Calculated properties

ωB97X-D3(BJ) predicts that the SiH(CH3)3 + HCOOH → SiH(CH3)2(OCHO) + CH4 TS (protolysis, gas phase) (via the spin-singlet route) has a length of the developing hydrogen–carbon bond of 1.33 Å and a Mayer bond order of the forming H-C bond of 0.47.
ωB97X-D3(BJ) predicts that the transition state for the gas-phase silylation reaction Al(CH3)3 + SiH4 → Al(SiH3)(CH3)2 + CH4 (via the spin-singlet route) has a length of the developing hydrogen–carbon bond of 1.51 Å and a Mayer bond order of the forming H-C bond of 0.32.